Simulation summary

Formula & System & Theory & Remark & Mean initial-state O 1s binding-energy shift (relative to the same atoms without the defect) [eV] \\
\hline
amorphous InGaZnO4 (cooled at 3 K/ps) & 13 non-hydroxyl O atoms (those within 4 Å of the defect) at interstitial H (charge -1; as a hydroxyl; nearest metals Zn at 2.3 Å, Zn at 2.5 Å, In at 2.6 Å, In at 2.6 Å and Ga at 3.0 Å) & r²SCAN & not checked against measurements; a learned potential made the glass; it may ionize in a larger cell; metals trap two of the electrons, and in HSE06 such forms are almost never as stable as charge +1; without the cell's charged background, about 0.2 eV higher per unit of positive charge & -0.08 \\
amorphous multicomponent oxide with In, Ga and Zn cations in a mole ratio of 2:1:1 & 10 non-hydroxyl O atoms (those within 4 Å of the defect) at interstitial H (charge -1; as a hydroxyl; nearest metals Zn at 2.3 Å, In at 2.6 Å, In at 2.7 Å, In at 3.0 Å and In at 3.0 Å) & r²SCAN & not checked against measurements; a learned potential made the glass; it may ionize in a larger cell; metals trap two of the electrons, and in HSE06 such forms are almost never as stable as charge +1; without the cell's charged background, about 0.2 eV higher per unit of positive charge & -0.05 \\
amorphous multicomponent oxide with In, Ga and Zn cations in a mole ratio of 1:1:2 & 13 non-hydroxyl O atoms (those within 4 Å of the defect) at interstitial H (charge -1; as a hydroxyl; nearest metals Zn at 2.4 Å, Zn at 2.5 Å, Zn at 2.6 Å, In at 2.8 Å and Zn at 3.1 Å) & r²SCAN & not checked against measurements; a learned potential made the glass; it may ionize in a larger cell; metals trap two of the electrons, and in HSE06 such forms are almost never as stable as charge +1; without the cell's charged background, about 0.2 eV higher per unit of positive charge & -0.13 \\
amorphous multicomponent oxide with In, Ga and Zn cations in a mole ratio of 3:1:1 & 12 O atoms (those within 4 Å of the defect) at an O vacancy holding one H (charge +1; as H on metal; the missing O was bonded to 2 In and 1 Ga; nearest metals Ga at 1.6 Å, In at 2.2 Å, In at 2.6 Å, In at 3.2 Å and In at 3.6 Å) & r²SCAN & not checked against measurements; a learned potential made the glass; without the cell's charged background, about 0.2 eV higher per unit of positive charge & 0.13 \\
amorphous In-Ga-Zn oxide (In:Ga:Zn = 2:1:2) & 14 non-hydroxyl O atoms (those within 4 Å of the defect) at interstitial H (charge +1; as a hydroxyl; nearest metals Ga at 2.3 Å, Ga at 2.3 Å, Zn at 2.7 Å, In at 2.8 Å and Zn at 3.0 Å) & r²SCAN & not checked against measurements; a learned potential made the glass; without the cell's charged background, about 0.2 eV higher per unit of positive charge & 0.22 \\
amorphous multicomponent oxide with In, Ga and Zn cations in a mole ratio of 3:2:1 & 12 non-hydroxyl O atoms (those within 4 Å of the defect) at interstitial H (charge +1; as a hydroxyl; nearest metals In at 2.4 Å, In at 2.6 Å, Ga at 2.6 Å, Ga at 2.6 Å and Zn at 2.7 Å) & r²SCAN & not checked against measurements; a learned potential made the glass; without the cell's charged background, about 0.2 eV higher per unit of positive charge & 0.14 \\
amorphous multicomponent oxide with In, Ga and Zn cations in a mole ratio of 4:1:1 & 11 O atoms (those within 4 Å of the defect) at an O vacancy holding one H (charge +1; as H on metal; the missing O was bonded to 2 In, 1 Ga and 1 Zn; nearest metals Ga at 2.0 Å, Zn at 2.2 Å, In at 2.4 Å, In at 2.6 Å and In at 2.8 Å) & r²SCAN & not checked against measurements; a learned potential made the glass; without the cell's charged background, about 0.2 eV higher per unit of positive charge & 0.18 \\
amorphous In-Zn oxide (In:Zn = 5:1) & 13 O atoms (those within 4 Å of the defect) at an O vacancy (charge +2; the missing O was bonded to 4 In and 1 Zn; nearest metals Zn at 2.2 Å, In at 2.5 Å, In at 2.6 Å, In at 2.7 Å and In at 2.8 Å) & r²SCAN & not checked against measurements; a learned potential made the glass; without the cell's charged background, about 0.2 eV higher per unit of positive charge & 0.30 \\